DFT results

Crystal & Space group & Case & Method & Remark & Result \\
\hline
NiSi2 & No. 225 & Sn_Ni, element-rich limits at μ_i = μ_i(pure element) or where a vacancy formation energy reaches zero, other compounds neglected & optB86b-vdW on r2SCAN geometries & not checked against measurements & solution energy (Ni-rich, Sn from bulk Sn) 4.97 eV; solution energy (Si-rich, Sn from bulk Sn) 3.99 eV \\
V2AlC & No. 194 & Zn_Al & optB86b-vdW on r2SCAN geometries & not checked against measurements & solution energy (against bulk Zn and bulk Al) 0.50 eV \\
Ni2Si & No. 62 & P_i, most stable site, P takes a site of Si and pushes that atom out, P next to 9 Ni, host Ni/Si displaced off the lattice sites, P taken from P2 gas & r2SCAN+rVV10 on rescaled r2SCAN geometries & not checked against measurements; the lowest interstitial has a host atom off its site, which may take a high barrier to reach; in the undisturbed crystal it would dissolve less, bind to vacancies more strongly and perhaps move faster & solution energy (without zero-point energy) 2.19 eV; solution energy (with zero-point energy from r2SCAN) 2.24 eV \\
TaN & No. 189 & Fe_i & optB86b-vdW on r2SCAN geometries & not checked against measurements; may not be converged with the cell's size & solution energy (against bulk Fe) 5.88 eV \\
Ta2C & No. 164 & Bi_Ta, element-rich limits at μ_i = μ_i(pure element) or where a vacancy formation energy reaches zero, other compounds neglected & DFT-r2SCAN & not checked against measurements & solution energy (Ta-rich, Bi from bulk Bi) 5.55 eV; solution energy (C-rich, Bi from bulk Bi) 4.46 eV \\
NbN & No. 187 & Mn_i & DFT-r2SCAN & not checked against measurements & solution energy (against bulk Mn) 7.09 eV \\
Au & Fm-3m & Ti on Au's site & RPBE on r2SCAN geometries & not checked against measurements; a moment differs between the k-meshes & solution energy (against bulk Ti) -0.93 eV \\
Pd2Si & No. 189 & Sb_Si, lowest-energy inequivalent site & optB86b-vdW on r2SCAN geometries & not checked against measurements & solution energy (against bulk Sb and bulk Si) 0.82 eV \\
Nb2N & No. 162 & Rh_Nb, element-rich limits at μ_i = μ_i(pure element) or where a vacancy formation energy reaches zero, other compounds neglected & PBEsol on r2SCAN geometries & not checked against measurements & solution energy (Nb-rich, Rh from bulk Rh) 2.19 eV; solution energy (N-rich, Rh from bulk Rh) 0.58 eV \\
MoN & No. 62 & Sn_Mo & PBEsol on r2SCAN geometries & not checked against measurements; the perfect host can distort, which makes this less sure & solution energy (against bulk Sn and bulk Mo) 4.25 eV \\
Ti2AlC & No. 194 & Ga_C & DFT-r2SCAN & not checked against measurements & solution energy (against bulk Ga and diamond) 5.07 eV \\
Ni3Si & No. 221 & Mo_Ni & PBEsol on r2SCAN geometries & not checked against measurements & solution energy (against bulk Mo and bulk Ni) 1.71 eV \\
PtAl2 & No. 225 & B at a vacancy trap on the Pt sublattice, vacancy creation plus B insertion beside 8 Al, B2H6 dissociating to supply B and give off H2, removed Pt at the pure element's chemical potential & RPBE on rescaled r2SCAN geometries & not checked against measurements & solution energy (without zero-point energy) 2.75 eV; solution energy (with zero-point energy from r2SCAN) 2.39 eV \\
CuAl2 & I4/mcm & Y on Cu's site & RPBE on r2SCAN geometries & not checked against measurements & solution energy (against bulk Y and bulk Cu) 2.01 eV \\
a-HfAl2O5 & - & one Ar atom, most favorable site in one cell, center to nearest glass atom 0.64 Å before insertion, shortest contact after insertion 2.63 Å for Ar–Al & r2SCAN on r2SCAN+rVV10 geometries & not checked against measurements; a learned potential made the glass; bonds of the glass change & solution energy (from the free gas, negative if bound) 1.47 eV \\
a-TiSi2O6 & - & one triplet O2 molecule, lowest-energy site in one cell, centered 3.09 Å from the nearest atom of the pristine glass, shortest O–O contact 3.04 Å & PBE0-D3(BJ) on r2SCAN+rVV10 geometries & not checked against measurements; a learned potential made the glass; the search can miss sites where the gas takes an electron or reacts & solution energy (from the free gas, negative if bound) -0.25 eV \\